{"compound": "KTl2CrF6", "space_group": "Fm-3m", "method": "PBE+U", "largest spin moment on one atom [μB]": 2.910}